crystal, space group, system, method, phonon frequency below which 50% of the heat is carried [cm-1], phonon frequency below which 90% of the heat is carried [cm-1]
monoclinic ordered AgGaSe0.5S1.5, C2, T/K = 300, r²SCAN, 34, 112
tetragonal Cu2MnSiTe4, I-42m, T/K = 300, r²SCAN+rVV10, 30, 72
rhombohedral Ca3Si9B36C, R3m, T/K = 600, r²SCAN, 106, 264
rhombohedral ordered Ba0.8Ca0.2Te, R-3m, T/K = 600, r²SCAN+rVV10, 46, 84
RbHB2P2O9, P21/c, at 600 K, r²SCAN, 211, 610
CsFe3(SeO3)2F6, P-3m1, at 300 K, r²SCAN+U, 77, 233
Li2MnSiO4, Pc, at 600 K, r²SCAN+U, 70, 137
huntite-type ytterbium aluminum borate, -, T/K = 300, r²SCAN, 140, 333
cubic RhAsS, P213, T/K = 300, r²SCAN, 88, 147
trigonal BaPdV2O8, P-3, T/K = 300, r²SCAN, 54, 360
rhombohedral Sr3CoInO6, R-3c, T/K = 300, r²SCAN+U, 62, 167
infinite-layer SrFeO2, P4/mmm, T/K = 300, r²SCAN+U, 104, 292